Computed values

Q: What does LDA give for Sn3Cd2ZnO6 (Cm) (remark: doubtful: it includes the strain energy of another functional's geometry)?
A: The alloy formation enthalpy from the Cm parent compounds CdSnO2 and ZnSnO2 is 9.428 meV per atom.